[r2SCAN meta-GGA] La₂PtGe₃ (space group Pmm2), Ca_La center (next to 8 Ge and 4 Pt), 1 of 8 replaced: energy of substitution = 0.77 eV
[DFT (PBEsol)] TiO2-II (space group Pbcn), Re substituting for Ti, 1 in 8: energy of substitution = 5.75 eV
[r2SCAN meta-GGA] scandium(III) telluride (Sc₂Te₃) (space group P-1), Zr_Sc center (site 2 of 5), 1 of 16 replaced: energy of substitution = 1.17 eV
[PET-OMat-S (machine-learned potential)] CdZnO2 (space group P-4m2), Hg substituting for Zn, 1 in 8: energy of substitution = 2.60 eV
[optB88-vdW] Ru₆NiAl₇ (space group R-3), Zn_Al center (next to 1 Ni and 7 Ru), 1 of 14 replaced (remark: doubtful: it includes the strain energy of another functional's geometry): energy of substitution = 1.62 eV
[MACE-MPA-0 (machine-learned potential)] Mg₂CuInS₄ (space group I-42m), Cl_S center, 1 of 16 replaced: energy of substitution = 0.06 eV
[DFT-LDA] Li2O (space group Fm-3m), Hf substituting for Li, 1 in 32 (remark: doubtful: it includes the strain energy of another functional's geometry): energy of substitution = 6.07 eV
[DFT-LDA] IrPTe (space group Pbca), N_P center, 1 of 8 replaced (remark: doubtful: it includes the strain energy of another functional's geometry): energy of substitution = 2.99 eV
[DFT-LDA] rhombohedral double perovskite Ba₂BiTaO₆, Re_Ta center, 1 of 4 replaced (remark: doubtful: it includes the strain energy of another functional's geometry): energy of substitution = 5.83 eV
[PET-OMat-S (machine-learned potential)] stannite Cu₂CdGeTe₄, Re_Cd center, 1 of 4 replaced: energy of substitution = 2.94 eV
[r2SCAN+D3(BJ)] SrScAgTe3 (space group P21/m), Cu substituting for Ag, 1 in 4: energy of substitution = 0.17 eV
[r2SCAN+rVV10] SnGa2O4 (space group Ama2), N substituting for O (site 1 of 3), 1 in 24 (remark: doubtful: it includes the strain energy of another functional's geometry): energy of substitution = 4.32 eV
[DFT (PBEsol)] wolframite-type indium vanadate (space group P2/c), Zr_In center, 1 of 4 replaced: energy of substitution = -5.22 eV
[DFT (PBEsol)] V₄N₂PAs (space group P-6m2), C_N center, 1 of 8 replaced: energy of substitution = 0.93 eV
[r2SCAN meta-GGA] ilmenite-type LN, P_O center, 1 of 24 replaced: energy of substitution = 6.70 eV
[r2SCAN+rVV10] 3R-silver aluminum oxide, As_O center, 1 of 14 replaced: energy of substitution = 7.69 eV